HSE06 on r²SCAN geometries gives an O atom (bonded to 3 In and 1 Zn at 2.07 to 2.32 Å) in amorphous InGaZnO4 of low density (5.53 g/cm³) (defect-free, quenched sample 1) (remark: such values missed their lab check; a learned potential made the glass) a ¹⁷O NMR quadrupolar coupling parameter C_Q of 3.13 MHz.